Rh2CuZn3 [Cmmm], (010) surface by r²SCAN → adsorption energy of CO by r2SCAN -1.87 eV